First-principles data

We ran PET-MAD, on structures that it relaxed and DFT didn't on a (0001)-oriented surface of CaYNi₂Ge₂ (P3̄m1, no. 164) (remark: on the Ca side of (0001), nearest to Ca and Ni) and found that its barrier to splitting adsorbed NH3 by a learned potential, which relaxed the structures is 0.60 eV, its transition-state energy for splitting NH3 by a learned potential, which relaxed the structures is -0.05 eV and its energy of NH3's fragments side by side by a learned potential, which relaxed the structures is -1.65 eV.